DFT results

## monoclinic (P21/c) HfO2 with Al on 6.25% of the cation sites and compensating vacancies on 1.56% of the O sites, with the dopants filling adjacent cation planes in turn, normal to the polar phase's b axis, stress-free, Hf30Al2O63 cell
r2SCAN+rVV10 results
remark: not checked against measurements
mean optical permittivity: 4.47

## monoclinic ZrO<sub>2</sub>, space group P21/c, with Y on 12.5% and Mo on 6.25% of cation sites, fully relaxed, single Zr<sub>26</sub>Y<sub>4</sub>Mo<sub>2</sub>O<sub>64</sub> SQS
r2SCAN+rVV10 results
effective coordination number of Y: 6.8
mean bond length of Y: 2.257 Å
effective coordination number of Zr: 6.6
mean bond length of Zr: 2.142 Å
effective coordination number of Mo: 5.9
mean bond length of Mo: 1.954 Å